Computed values

[RPBE] volume diffusion of Ge in fcc Ir (remark: the same calculation in r2SCAN missed its lab check): relative energy of substitutional Ge, referenced to the most stable Ge state there = 0.00 eV, energy of the Ge_Ir–v_Ir pair above the most favourable Ge configuration there = 1.24 eV
[RPBE] interphase-boundary diffusion of Ge along coincidence-matched Cu(111)/N-terminated WC-prototype TaN(0001), matched at 4:3 surface cells, rotated by 30°, TaN strained by -0.6% and -0.6% (remark: the same calculation in r2SCAN missed its lab check; an idealized interface): relative energy of substitutional Ge, referenced to the most stable Ge state there = 0.00 eV, energy of the Ge_Cu–v_Cu pair above the most favourable Ge configuration there = 0.12 eV